Crystal	Space group	System	Functional	Remark	Surface energy [J/m2]
orthorhombic perovskite strontium hafnate(100)	Pnma	-	r²SCAN	-	1.45
HfTa2W2B4C3	P-6m2	(10-12) surface	GGA-PBEsol	-	3.46
TaNb5WBi(120)	Pmm2	-	r²SCAN	-	2.21
Ca2Fe3IrSi4(01-1)	P1	-	r²SCAN	-	1.49
BiICl2(041)	Cmcm	-	r²SCAN+rVV10	-	0.18
BNO4(201)	P21	-	r²SCAN+rVV10	-	0.12
Al2Ge2O7(001)	P2/m	-	r²SCAN	-	1.31
PrH3	Imm2	(321) surface	r²SCAN	-	0.80
FeRu(10-10)	P63/mmc	-	r²SCAN	-	2.28
WMn4SiB2(114)	I4/mcm	-	r²SCAN	-	2.25
chalcopyrite silver aluminium telluride(101)	-	-	r²SCAN	-	0.33
HfTiC(001)	P4/mmm	-	r²SCAN	-	2.13
W4Tc(312)	I4/m	-	r²SCAN	-	3.48
SrO2 (strontium peroxide)	P63/mmc	(21-30) surface plane	r²SCAN	perhaps lowered by a distortion	0.33
Ba2Fe3O6(O2)	I-42m	(112) surface plane	r²SCAN	perhaps lowered by a distortion	0.72
Ba4Mn2TaSbO11F(001)	I41md	-	r²SCAN	may be polar	1.21
Sc2MnCo3(10-13)	P63/mmc	-	r²SCAN+rVV10	-	2.23
Sc3SiB4(11-20)	P-6m2	-	r²SCAN	-	2.08
HgTe (mercuric telluride)	P-3m1	(01-13) surface plane	r²SCAN+rVV10	perhaps lowered by a distortion	0.18
WMn5Al2	P4/mmm	(110) surface	r²SCAN	-	2.09
Ag2BiIO6(11-1)	P-1	-	r²SCAN+rVV10	-	0.68
BiCoO3 (bismuth cobaltite)	Pnma	(010) surface plane, no spin	r²SCAN	may be polar	1.09
Sr2Th4H13	Pmmm	(031) surface	r²SCAN	-	0.84
Co3MoN4(111)	P-43m	-	r²SCAN	-	1.38
SrNdCrRuO6	P21	(11-2) surface	r²SCAN	-	1.48
Cr5Si3	P63/mcm	(11-20) surface	GGA-PBEsol	-	2.63
Zr4PtSi4(11-2)	C2/m	-	r²SCAN	-	1.85
ZrNbMn4	R3m	(12-32) surface	r²SCAN+rVV10	-	2.36
SmGdCrNiSi4(001)	Pmmn	-	r²SCAN	-	1.65
ZrMnNi(211)	Amm2	-	r²SCAN	-	2.08
Ca2ZrS4(101)	Pbam	-	r²SCAN+rVV10	-	0.77
Nd2Fe3CoSi4(010)	C222	-	r²SCAN	-	1.62